Simulation summary

calcium mercury selenide Ca4HgSe5 [R3m] by Boltzmann equation in the hybrid HSE06 => HSE06 BTE fraction of phonon thermal conductivity arising from intermode tunneling at 300 K 10.20 %, κph anisotropy ratio (max/min, 300 K, HSE06-BTE) 3.05, LTC in the most thermally resistive direction at 300 K from the phonon Boltzmann equation at the HSE06 level 0.59 W/(m·K), HSE06 mean relative line width of the phonon modes at 300 K from the Peierls-Boltzmann equation 7.28 %, average lattice thermal conductivity at 300 K from the Boltzmann transport equation (HSE06) 1.39 W/(m·K), orientation-averaged phonon thermal conductivity at 300 K for a crystallite size of 20 nm, calculated with the HSE06 hybrid functional 0.966 W/(m·K)
La4ZnTe3 [Cmmm] by r²SCAN+rVV10 => formation enthalpy -1.43 eV atom⁻¹